Calculated properties

[r²SCAN] triclinic O₁₃Te₂W₂Y₂ (P1̄): W–O nearest-neighbor distance = 1.74 Å, Te–O nearest-neighbor distance = 1.85 Å, Y–O nearest-neighbor distance = 2.26 Å
[r²SCAN] tetragonal intermetallic Zr₆MnAu (I4/mmm): Zr–Au nearest-neighbor distance = 2.93 Å, Zr–Mn nearest-neighbor distance = 2.93 Å, nearest-neighbour Zr–Zr distance = 3.11 Å
[r²SCAN] tetragonal intermetallic SrAuZn₂Ga (I4mm): Zn–Ga nearest-neighbor distance = 2.55 Å, Au–Ga nearest-neighbor distance = 2.58 Å, Sr–Au nearest-neighbor distance = 3.36 Å
[r²SCAN] rhombohedral intermetallic Sc₄NiRu₂Sn (R3̄m): Sc–Ni nearest-neighbor distance = 2.66 Å, Sc–Ru nearest-neighbor distance = 2.73 Å, Sc–Sn nearest-neighbor distance = 2.90 Å
[r²SCAN+rVV10] monoclinic Br₄Cl₂K₂Tc (C2/m): Tc–Cl nearest-neighbor distance = 2.36 Å, Tc–Br nearest-neighbor distance = 2.52 Å, K–Cl nearest-neighbor distance = 3.17 Å
[r²SCAN] La2Ga3Al2 (Cmcm): nearest-neighbour Ga–Ga distance = 2.47 Å, Ga–Al nearest-neighbor distance = 2.51 Å, La–Ga nearest-neighbor distance = 3.20 Å
[r²SCAN] cubic Cs₂TlInF₆ (cesium thallium indium fluoride) (Fm3̄m): In–F nearest-neighbor distance = 2.08 Å, Tl–F nearest-neighbor distance = 2.65 Å, Cs–F nearest-neighbor distance = 3.36 Å
[r²SCAN] La6Rh3Zn (P21/m): La–Rh nearest-neighbor distance = 2.80 Å, La–Zn nearest-neighbor distance = 3.20 Å
[r²SCAN] tetragonal intermetallic BaFeGaAl₂ (P4/mmm): Fe–Al nearest-neighbor distance = 2.36 Å, Fe–Ga nearest-neighbor distance = 2.37 Å, Ba–Ga nearest-neighbor distance = 3.34 Å
[r²SCAN] Sc5Sb2P (Pnma): Sc–P nearest-neighbor distance = 2.55 Å, Sc–Sb nearest-neighbor distance = 2.91 Å
[r²SCAN+U] monoclinic NaCoF₄ (sodium cobalt fluoride) (P2₁/c): Co–F nearest-neighbor distance = 1.82 Å, Na–F nearest-neighbor distance = 2.22 Å
[r²SCAN] monoclinic intermetallic Ca₂La₃Ni₂ (C2/m): La–Ni nearest-neighbor distance = 2.83 Å, Ca–Ni nearest-neighbor distance = 3.09 Å
[r²SCAN+rVV10] C4H12AgCsN2O8S4 (C2/c): C–H nearest-neighbor distance = 1.09 Å, O–S nearest-neighbor distance = 1.45 Å, N–S nearest-neighbor distance = 1.61 Å, Ag–N nearest-neighbor distance = 2.12 Å, Cs–O nearest-neighbor distance = 3.02 Å
[r²SCAN] HfNb2Cr8Al (R3m): nearest-neighbour Cr–Cr distance = 2.43 Å, Hf–Cr nearest-neighbor distance = 2.83 Å, Nb–Cr nearest-neighbor distance = 2.84 Å, Cr–Al nearest-neighbor distance = 2.86 Å
[r²SCAN+rVV10] orthorhombic Cl₅OTe₇W (Pcca): W–O nearest-neighbor distance = 1.74 Å, W–Cl nearest-neighbor distance = 2.35 Å, nearest-neighbour Te–Te distance = 2.76 Å, Te–Cl nearest-neighbor distance = 3.14 Å
[r²SCAN] MgPd5P2 (Immm): Pd–P nearest-neighbor distance = 2.28 Å, Mg–Pd nearest-neighbor distance = 2.90 Å
[r²SCAN+rVV10] Cs2Sc2ZrSe6 (C2/m): Zr–Se nearest-neighbor distance = 2.70 Å, Sc–Se nearest-neighbor distance = 2.71 Å, Cs–Se nearest-neighbor distance = 3.53 Å
[r²SCAN+rVV10] BrF4·2HF (Pc): H–F nearest-neighbor distance = 0.97 Å, Br–F nearest-neighbor distance = 1.82 Å
[r²SCAN+rVV10] monoclinic Ba₅IrBr₅ (barium iridium bromide) (C2/m): Ba–Ir nearest-neighbor distance = 2.83 Å, Ba–Br nearest-neighbor distance = 3.27 Å
[r²SCAN] triclinic Li₂PuMo₂O₁₀ (lithium plutonium molybdenum oxide) (P1̄): Mo–O nearest-neighbor distance = 1.75 Å, Pu–O nearest-neighbor distance = 1.76 Å, Li–O nearest-neighbor distance = 2.00 Å
[r²SCAN+rVV10] orthorhombic SiTe₃Y₄ (Cmmm): Y–Si nearest-neighbor distance = 2.83 Å, Y–Te nearest-neighbor distance = 3.05 Å
[r²SCAN] orthorhombic Nd₂Co₅B₂ (neodymium cobalt boride) (Cmcm): Co–B nearest-neighbor distance = 2.01 Å, nearest-neighbour Co–Co distance = 2.51 Å, Nd–Co nearest-neighbor distance = 2.88 Å
[r²SCAN] orthorhombic intermetallic Ca₃Ag (Pnma): Ca–Ag nearest-neighbor distance = 3.04 Å
[r²SCAN+U] triclinic Cs₃Mn₃V₄O₁₆ (cesium manganese vanadium oxide) (P1̄): V–O nearest-neighbor distance = 1.62 Å, Mn–O nearest-neighbor distance = 1.90 Å, Cs–O nearest-neighbor distance = 2.96 Å